Simulation summary

Q: What does r²SCAN give for LaCu4GeP2 (P4/nmm)?
A: The interband ε2 (0.5 eV) is 44, the interband ε2 (0.75 eV) is 18, the interband ε2 (1 eV) is 21, the interband ε2 (1.25 eV) is 19, the interband ε2 (1.5 eV) is 15 and the interband ε2 (2 eV) is 18.

Task: estimate the HSE06 result for K2MnSe3 (C2/c).
Answer: calculated gap of one spin 2.48 eV